LDA+U gives SnZnO2 (P4mm) (remark: doubtful) a mean electron mass of 0.34 electron masses.

PBE gives Al2ScYO6 (I-42m) a mean electron mass of 1.10 electron masses.

SCAN gives OsMnTi2 (Fm-3m) (at 4.5 GPa) a net moment of 0.12 μB per atom.

SevenNet-l3i5 (machine-learned potential) predicts that LiInO (P4/mmm) has a bulk modulus of 85 GPa.

r2SCAN gives Ag (Im-3m) a density of 10.29 g/cm³, a mean distance to the nearest neighbour of 2.828 Å, a lattice constant a of 3.266 Å and a shortest distance from Ag to another atom of 2.828 Å. When Ag (cubic close-packed, Fm-3m) is measured, the density is 10.5 g/cm³.

PBE gives Tl3ClBr2 (P-6m2) (+2.4% equibiaxial strain in (0001), other strain components zero) a hole mass (harmonic mean over directions) of 0.479 m_e, an energy relative to the unstrained cell of 3.936 meV/atom and a mean in-plane stress, positive in tension of 0.722 GPa.

optB86b-vdW predicts that TiVO4 (Pmc21) has a net moment of 0.16 μB per atom.

r2SCAN gives InScYN3 (C2/m) (at 4 GPa) a longest distance from Sc to its first shell of neighbours of 2.356 Å and a change in volume of -2.066 %.

HSEsol predicts that a 2D sheet of ordered SnS1.25Se0.75 (-0.5% in-plane uniaxial strain perpendicular to the shortest lattice vector) has a calculated smallest direct gap of 1.715 eV.

PBEsol gives Y2NiTiO6 (P4/mmm) (remark: not the ground state) a density of states within about 0.2 eV of the Fermi level of 0.188 states/eV per atom and a spin polarisation near the Fermi level of 5.43 %.

EAM (force field) predicts that WMoCo6 (P-6m2) (+0.5% biaxial strain in the (0001) plane) has a volume of 12.2 Å³ per atom.

HSE06@PBE gives Zr2HfSr3O9 (P4/mmm) a calculated smallest direct gap of 5.628 eV.